Computed values

Compound & Space group & System & Functional & Remark & Result \\
\hline
Cu$_2$Al$_3$ & P-3m1, no. 164 & free-standing (11-20) slab, 0.41 nm thick,, 2-layer slab at 300 K, current in the [1-100] direction & RPBE on rescaled r2SCAN geometries & not checked against measurements & ballistic conductance per width (Fermi level shifted by -0.2 eV) 4.00 G₀/nm; ballistic conductance per width (Fermi level shifted by -0.1 eV) 4.05 G₀/nm; ballistic conductance per width (Fermi level shifted by +0.1 eV) 4.07 G₀/nm; ballistic conductance per width (Fermi level shifted by +0.2 eV) 3.90 G₀/nm \\
PdSi & Pnma & free-standing 1.12 nm thick (100) film, 16 atomic layers, both faces Si-terminated and cut 0.97 Å above the next Pd layer, 300 K, current along [010] & PBEsol + non-self-consistent spin-orbit coupling on rescaled r2SCAN geometries & not checked against measurements & ballistic conductance per width (Fermi level shifted by -0.2 eV) 6.86 G₀/nm; ballistic conductance per width (Fermi level shifted by -0.1 eV) 6.49 G₀/nm; ballistic conductance per width (Fermi level shifted by +0.1 eV) 5.66 G₀/nm; ballistic conductance per width (Fermi level shifted by +0.2 eV) 5.26 G₀/nm \\
PtAl2 & Fm-3m & free-standing 0.83 nm thick (110) film, 4 atomic layers, 300 K, current along [001] & PBEsol on rescaled r2SCAN geometries & not checked against measurements & ballistic conductance per width 6.73 G₀/nm; ballistic conductance per cross-sectional area 0.626 ×10¹⁵ S/m²; ratio to the bulk's ballistic conductance per area 0.679; ratio to the bulk's conductivity (at the same constant relaxation time) 0.477 \\
titanium mononitride & Fm-3m, no. 225 & free-standing (100) slab, 1.06 nm thick,, 5 layers of atoms, upper face decorated with ordered oxygen adatoms (5.6 nm⁻²), J ∥ [011], T = 300 K & RPBE on rescaled r2SCAN geometries & not checked against measurements; partly reconstructed from the ideal cut & ballistic conductance per width (Fermi level shifted by -0.2 eV) 11.8 G₀/nm; ballistic conductance per width (Fermi level shifted by -0.1 eV) 12.2 G₀/nm; ballistic conductance per width (Fermi level shifted by +0.1 eV) 14.2 G₀/nm; ballistic conductance per width (Fermi level shifted by +0.2 eV) 15.6 G₀/nm \\
vanadium disilicide & P6$_2$22, no. 180 & free-standing (0001) slab, 1.48 nm thick,, 7-layer slab at 300 K, current in the [11-20] direction & RPBE on rescaled r2SCAN geometries & not checked against measurements & ballistic conductance per width (Fermi level shifted by -0.2 eV) 6.50 G₀/nm; ballistic conductance per width (Fermi level shifted by -0.1 eV) 6.14 G₀/nm; ballistic conductance per width (Fermi level shifted by +0.1 eV) 6.19 G₀/nm; ballistic conductance per width (Fermi level shifted by +0.2 eV) 6.16 G₀/nm \\
Ta2N & P-3m1 & free-standing 1.17 nm thick (01-11) film, 15 atomic layers, both faces Ta-terminated and cut 0.18 Å above the next N layer, 300 K, current along [2-1-10] & PBEsol on rescaled r2SCAN geometries & not checked against measurements & ballistic conductance per width (Fermi level shifted by -0.2 eV) 7.30 G₀/nm; ballistic conductance per width (Fermi level shifted by -0.1 eV) 8.46 G₀/nm; ballistic conductance per width (Fermi level shifted by +0.1 eV) 9.33 G₀/nm; ballistic conductance per width (Fermi level shifted by +0.2 eV) 10.6 G₀/nm \\
tantalum monophosphide & I4$_1$md, no. 109 & free-standing (001) slab, 1.14 nm thick,, non-symmetric slab, 8 layers of atoms, tantalum-terminated upper face decorated with ordered nitrogen adatoms (9 nm⁻²), at 300 K, current parallel to the less resistive <100> axis in the film plane & DFT (r2SCAN) & not checked against measurements & ballistic conductance per width 5.84 G₀/nm; ballistic conductance per cross-sectional area 0.397 ×10¹⁵ S/m²; ratio to the bulk's ballistic conductance per area 7.78; ratio to the bulk's conductivity (at the same constant relaxation time) 6.21 \\
iridium monosilicide & Pnma, no. 62 & free-standing (101) slab, 1.66 nm thick,, 24-atomic-layer slab, both surfaces Ir-terminated, unrelaxed spacing of 0.21 Å to the subsurface Si layer, T = 300 K, transport along [010] & PBEsol + non-self-consistent spin-orbit coupling on rescaled r2SCAN geometries & not checked against measurements; functionals differ widely on its moments & ballistic conductance per width (Fermi level shifted by -0.2 eV) 8.80 G₀/nm; ballistic conductance per width (Fermi level shifted by -0.1 eV) 10.8 G₀/nm; ballistic conductance per width (Fermi level shifted by +0.1 eV) 14.0 G₀/nm; ballistic conductance per width (Fermi level shifted by +0.2 eV) 12.6 G₀/nm \\
purple gold & Fm-3m, no. 225 & free-standing (111) slab, 0.35 nm thick,, 3-atomic-layer slab, both surfaces Al-terminated, unrelaxed spacing of 0.87 Å to the subsurface Au layer, T = 300 K, transport along [1-21] & PBEsol + non-self-consistent spin-orbit coupling on rescaled r2SCAN geometries & not checked against measurements & ballistic conductance per width 4.42 G₀/nm; ballistic conductance per cross-sectional area 0.989 ×10¹⁵ S/m²; ratio to the bulk's ballistic conductance per area 1.43; ratio to the bulk's conductivity (at the same constant relaxation time) 1.51 \\
Os & P63/mmc & free-standing 1.08 nm thick (0001) film, 5 atomic layers, with 7.7 Cl atoms/nm² adsorbed in an ordered layer on the top face, 300 K, current along [1-100] & PBEsol + non-self-consistent spin-orbit coupling on rescaled r2SCAN geometries & not checked against measurements; the adsorbed atoms are so close that they probably repel and overlap & ballistic conductance per width 16.4 G₀/nm; ballistic conductance per cross-sectional area 1.18 ×10¹⁵ S/m²; ratio to the bulk's ballistic conductance per area 1.08; ratio to the bulk's conductivity (at the same constant relaxation time) 0.722; ratio to the clean film's ballistic conductance (along the same crystal direction) 0.785 \\
Al3Ti & I4/mmm & free-standing 2.28 nm thick (112) film, D022 structure, 10 atomic layers, 300 K, current along [1-10] & PBEsol on rescaled r2SCAN geometries & not checked against measurements; functionals differ widely on its moments & ballistic conductance per width (Fermi level shifted by -0.2 eV) 9.98 G₀/nm; ballistic conductance per width (Fermi level shifted by -0.1 eV) 9.74 G₀/nm; ballistic conductance per width (Fermi level shifted by +0.1 eV) 8.37 G₀/nm; ballistic conductance per width (Fermi level shifted by +0.2 eV) 8.52 G₀/nm \\
HfN & Fm-3m & free-standing 2.25 nm thick (100) film, 10 atomic layers, 300 K, current along [011] & PBEsol + non-self-consistent spin-orbit coupling on rescaled r2SCAN geometries & not checked against measurements & ballistic conductance per width (Fermi level shifted by -0.2 eV) 28.3 G₀/nm; ballistic conductance per width (Fermi level shifted by -0.1 eV) 28.8 G₀/nm; ballistic conductance per width (Fermi level shifted by +0.1 eV) 30.5 G₀/nm; ballistic conductance per width (Fermi level shifted by +0.2 eV) 30.3 G₀/nm \\
tantalum monoarsenide & I4$_1$md, no. 109 & free-standing (001) slab, 4.1 nm thick,, asymmetric slab of 28 atomic layers, Ta-terminated top surface, T = 300 K, transport along the lower-conductivity in-plane <100> direction & PBEsol on rescaled r2SCAN geometries & not checked against measurements; the relaxation wasn't fully converged & ballistic conductance per width (Fermi level shifted by -0.2 eV) 15.0 G₀/nm; ballistic conductance per width (Fermi level shifted by -0.1 eV) 13.1 G₀/nm; ballistic conductance per width (Fermi level shifted by +0.1 eV) 6.58 G₀/nm; ballistic conductance per width (Fermi level shifted by +0.2 eV) 6.39 G₀/nm \\
titanium disilicide & Fddd, no. 70 & free-standing (010) slab, 0.62 nm thick,, a < b < c, 9 atomic layers thick, both surfaces Si-terminated and cut 0.72 Å above the next Ti layer, ordered H adlayer of 4.9 atoms/nm² on the top surface, transport along [10-1] at 300 K & RPBE on rescaled r2SCAN geometries & not checked against measurements & ballistic conductance per width 2.66 G₀/nm; ballistic conductance per cross-sectional area 0.331 ×10¹⁵ S/m²; ratio to the bulk's ballistic conductance per area 0.575; ratio to the bulk's conductivity (at the same constant relaxation time) 0.262; ratio to the clean film's ballistic conductance (along the same crystal direction) 0.731 \\
niobium monoarsenide & I4$_1$md, no. 109 & free-standing (112) slab, 0.68 nm thick,, 6 atomic layers thick, different top and bottom surfaces, ordered adsorption of N (3.2 atoms/nm²) on the Nb-terminated top only, conduction along [1-10] at 300 K & RPBE on rescaled r2SCAN geometries & not checked against measurements; functionals differ widely on its moments & ballistic conductance per width 1.69 G₀/nm; ballistic conductance per cross-sectional area 0.191 ×10¹⁵ S/m²; ratio to the bulk's ballistic conductance per area 3.17; ratio to the bulk's conductivity (at the same constant relaxation time) 0.841 \\
Cu$_3$Al & Pmmn, no. 59 & free-standing (100) slab, 0.42 nm thick,, 2-layer slab (a shorter than b), T = 300 K, transport along [001] & DFT (r2SCAN) & not checked against measurements & ballistic conductance per width 6.35 G₀/nm; ballistic conductance per cross-sectional area 1.17 ×10¹⁵ S/m²; ratio to the bulk's ballistic conductance per area 1.24; ratio to the bulk's conductivity (at the same constant relaxation time) 1.20 \\
gold & Fm-3m, no. 225 & free-standing (111) slab, 0.71 nm thick,, 3 layers of atoms, upper face decorated with ordered chlorine adatoms (6.8 nm⁻²), J ∥ [1-21], T = 300 K & RPBE on rescaled r2SCAN geometries & not checked against measurements; the adsorbed atoms are so close that they probably repel and overlap & ballistic conductance per width 7.11 G₀/nm; ballistic conductance per cross-sectional area 0.757 ×10¹⁵ S/m²; ratio to the bulk's ballistic conductance per area 0.906; ratio to the bulk's conductivity (at the same constant relaxation time) 0.678; ratio to the clean film's ballistic conductance (along the same crystal direction) 0.873 \\
hafnium disilicide & Cmcm, no. 63 & free-standing (001) slab, 1.82 nm thick,, 10-layer slab at 300 K, current in the [100] direction & RPBE on rescaled r2SCAN geometries & not checked against measurements & ballistic conductance per width (Fermi level shifted by -0.2 eV) 7.60 G₀/nm; ballistic conductance per width (Fermi level shifted by -0.1 eV) 7.30 G₀/nm; ballistic conductance per width (Fermi level shifted by +0.1 eV) 5.09 G₀/nm; ballistic conductance per width (Fermi level shifted by +0.2 eV) 4.07 G₀/nm \\
molybdenum monophosphide & P-6m2, no. 187 & free-standing (0001) slab, 3.02 nm thick,, 19 atomic layers, Mo-terminated on both sides, ordered N adlayer of 5.5 atoms/nm² on the top surface, T = 300 K, transport along [1-100] & PBEsol on rescaled r2SCAN geometries & not checked against measurements & ballistic conductance per width (Fermi level shifted by -0.2 eV) 20.6 G₀/nm; ballistic conductance per width (Fermi level shifted by -0.1 eV) 20.5 G₀/nm; ballistic conductance per width (Fermi level shifted by +0.1 eV) 19.6 G₀/nm; ballistic conductance per width (Fermi level shifted by +0.2 eV) 18.9 G₀/nm \\
TaN & P-6m2 & free-standing 1.3 nm thick (0001) film, 9 atomic layers, both faces Ta-terminated, with 6.7 O atoms/nm² adsorbed in an ordered layer on the top face, 300 K, current along [11-20] & PBEsol on rescaled r2SCAN geometries & not checked against measurements; a slightly lower magnetic state may exist & ballistic conductance per width (Fermi level shifted by -0.2 eV) 9.04 G₀/nm; ballistic conductance per width (Fermi level shifted by -0.1 eV) 8.69 G₀/nm; ballistic conductance per width (Fermi level shifted by +0.1 eV) 6.65 G₀/nm; ballistic conductance per width (Fermi level shifted by +0.2 eV) 5.53 G₀/nm \\
niobium disilicide & P6$_2$22, no. 180 & free-standing (0001) slab, 2.2 nm thick,, 10-layer slab at 300 K, current in the [11-20] direction & PBEsol on rescaled r2SCAN geometries & not checked against measurements & ballistic conductance per width 10.3 G₀/nm; ballistic conductance per cross-sectional area 0.365 ×10¹⁵ S/m²; ratio to the bulk's ballistic conductance per area 1.01; ratio to the bulk's conductivity (at the same constant relaxation time) 0.697 \\
copper dialuminide & I4/mcm, no. 140 & free-standing (110) slab, 4.8 nm thick,, 45 atomic planes, both surfaces truncated at the Al plane 1.35 Å above the next Al plane, current in the [1-1-1] direction at 300 K & DFT (r2SCAN) & not checked against measurements & ballistic conductance per width 46.6 G₀/nm; ballistic conductance per cross-sectional area 0.751 ×10¹⁵ S/m²; ratio to the bulk's ballistic conductance per area 0.786; ratio to the bulk's conductivity (at the same constant relaxation time) 0.627 \\
Al3Ir & P63/mmc & free-standing 1.07 nm thick (11-20) film, 5 atomic layers, 300 K, current along [0001] & DFT (r2SCAN) & not checked against measurements & ballistic conductance per width 3.40 G₀/nm; ballistic conductance per cross-sectional area 0.247 ×10¹⁵ S/m²; ratio to the bulk's ballistic conductance per area 0.741; ratio to the bulk's conductivity (at the same constant relaxation time) 0.597 \\
moly disilicide & I4/mmm, no. 139 & free-standing (110) slab, 2.94 nm thick,, 13 layers of atoms, upper face decorated with ordered oxygen adatoms (5.6 nm⁻²), J ∥ [1-10], T = 300 K & DFT (r2SCAN) & not checked against measurements & ballistic conductance per width (Fermi level shifted by -0.2 eV) 5.44 G₀/nm; ballistic conductance per width (Fermi level shifted by -0.1 eV) 5.01 G₀/nm; ballistic conductance per width (Fermi level shifted by +0.1 eV) 8.63 G₀/nm; ballistic conductance per width (Fermi level shifted by +0.2 eV) 8.39 G₀/nm \\
Os$_2$Al$_3$ & I4/mmm, no. 139 & free-standing (110) slab, 1.32 nm thick,, 6-layer slab at 300 K, current in the [1-1-1] direction & PBEsol + non-self-consistent spin-orbit coupling on rescaled r2SCAN geometries & not checked against measurements & ballistic conductance per width 5.27 G₀/nm; ballistic conductance per cross-sectional area 0.310 ×10¹⁵ S/m²; ratio to the bulk's ballistic conductance per area 1.07; ratio to the bulk's conductivity (at the same constant relaxation time) 0.637 \\
cobalt monosilicide & P2$_1$3, no. 198 & free-standing (110) slab, 0.62 nm thick,, 12-layer slab, both surfaces Si-terminated, cut 0.58 Å above the underlying Co/Si layer, 3.7 F atoms/nm² ordered on the upper surface only, T = 300 K, transport along [001] & PBEsol on rescaled r2SCAN geometries & not checked against measurements; functionals differ widely on its moments & ballistic conductance per width 2.72 G₀/nm; ballistic conductance per cross-sectional area 0.339 ×10¹⁵ S/m²; ratio to the bulk's ballistic conductance per area 4.49; ratio to the bulk's conductivity (at the same constant relaxation time) 4.14; share of the ballistic conductance in the majority spin channel 58 %; ratio to the clean film's ballistic conductance (along the same crystal direction) 0.706 \\
TaC & Fm-3m & free-standing 2.23 nm thick (100) film, 10 atomic layers, 300 K, current along [001] & PBEsol + non-self-consistent spin-orbit coupling on rescaled r2SCAN geometries & not checked against measurements & ballistic conductance per width 25.3 G₀/nm; ballistic conductance per cross-sectional area 0.881 ×10¹⁵ S/m²; ratio to the bulk's ballistic conductance per area 0.929; ratio to the bulk's conductivity (at the same constant relaxation time) 0.820 \\
ditungsten nitride & I4$_1$/amd, no. 141 & free-standing (001) slab, 0.79 nm thick,, 12 atomic layers, both faces W-terminated and cut 0.14 Å above the next N layer, T = 300 K, current along the more conductive in-plane <100> axis & DFT (r2SCAN) & not checked against measurements & ballistic conductance per width (Fermi level shifted by -0.2 eV) 8.54 G₀/nm; ballistic conductance per width (Fermi level shifted by -0.1 eV) 8.63 G₀/nm; ballistic conductance per width (Fermi level shifted by +0.1 eV) 7.44 G₀/nm; ballistic conductance per width (Fermi level shifted by +0.2 eV) 7.59 G₀/nm \\
Ru$_2$Al$_3$ & I4/mmm, no. 139 & free-standing (001) slab, 2.14 nm thick,, 15-atomic-layer slab, both surfaces Al-terminated, unrelaxed spacing of 1.26 Å to the subsurface Ru layer, T = 300 K, transport along [110] & PBEsol on rescaled r2SCAN geometries & not checked against measurements & ballistic conductance per width (Fermi level shifted by -0.2 eV) 16.3 G₀/nm; ballistic conductance per width (Fermi level shifted by -0.1 eV) 14.8 G₀/nm; ballistic conductance per width (Fermi level shifted by +0.1 eV) 12.7 G₀/nm; ballistic conductance per width (Fermi level shifted by +0.2 eV) 11.8 G₀/nm \\
OsAl & Pm-3m, no. 221 & free-standing (100) slab, 1.95 nm thick,, 13 atomic layers, Al-terminated on both sides, T = 300 K, transport along [011] & PBEsol on rescaled r2SCAN geometries & not checked against measurements & ballistic conductance per width (Fermi level shifted by -0.2 eV) 29.0 G₀/nm; ballistic conductance per width (Fermi level shifted by -0.1 eV) 28.4 G₀/nm; ballistic conductance per width (Fermi level shifted by +0.1 eV) 25.1 G₀/nm; ballistic conductance per width (Fermi level shifted by +0.2 eV) 22.1 G₀/nm \\
NiSi & Pnma & free-standing 1.11 nm thick (001) film, 16 atomic layers, both faces Si-terminated and cut 0.59 Å above the next Ni layer, with 5.9 H atoms/nm² adsorbed in an ordered layer on the top face, 300 K, current along [010] & PBEsol on rescaled r2SCAN geometries & not checked against measurements & ballistic conductance per width 7.91 G₀/nm; ballistic conductance per cross-sectional area 0.551 ×10¹⁵ S/m²; ratio to the bulk's ballistic conductance per area 0.955; ratio to the bulk's conductivity (at the same constant relaxation time) 0.732; ratio to the clean film's ballistic conductance (along the same crystal direction) 1.00 \\
platinum & Fm-3m, no. 225 & free-standing (111) slab, 0.68 nm thick,, 3 layers of atoms, upper face decorated with ordered chlorine adatoms (7.5 nm⁻²), J ∥ [10-1], T = 300 K & DFT-PBEsol & not checked against measurements; the adsorbed atoms are so close that they probably repel and overlap & ballistic conductance per width (Fermi level shifted by -0.2 eV) 13.2 G₀/nm; ballistic conductance per width (Fermi level shifted by -0.1 eV) 12.9 G₀/nm; ballistic conductance per width (Fermi level shifted by +0.1 eV) 12.3 G₀/nm; ballistic conductance per width (Fermi level shifted by +0.2 eV) 11.3 G₀/nm \\